Calculated properties

At the LAK on r²SCAN geometries level, an O atom (bonded to 4 In at 2.10 to 2.39 Å) in a-InGaZnO4 (defect-free, quenched sample 2) (remark: such values missed their lab check; a learned potential made the glass) shows a quadrupole coupling C_Q of ¹⁷O of -2.25 MHz.
At the r2SCAN level, Mo at the (11-23)[1-100] symmetric tilt grain boundary in hcp Ru (substituting on the most compressed Ru site, one solute atom per 0.83 nm²) (remark: this method missed its lab check) shows a segregation energy from a substitutional site in bulk Ru (negative if bound) of -0.04 eV.
At the r²SCAN+rVV10 with HSE06 band edges level, the point defect Bi_W in 2H-WS2 (in the growth that favours it most, with chemical potentials relative to the elements of -1.13 eV for Bi and -2.74 eV for W) (remark: not checked against measurements) shows a formation energy with Fermi level at valence band top (charge +1) of 4.84 eV, a formation energy with Fermi level at valence band top (charge -2) of 6.47 eV and a formation energy with Fermi level at valence band top (charge -3) of 8.22 eV.
At the HSE06 level, the F_i-H_i associate in baddeleyite-type HfO2 (charge +1, spin 1/2, about C1 symmetry, nucleus: Hf with 7 O at 2.05 to 2.24 Å, 3.06 Å from the atom with the most spin) (remark: the isotropic part lacks core polarization) shows a principal ¹⁷⁷Hf hyperfine value (smallest in size) of -6.06 MHz, a principal ¹⁷⁷Hf hyperfine value (middle in size) of -6.38 MHz and a principal ¹⁷⁷Hf hyperfine value (largest in size) of -6.80 MHz.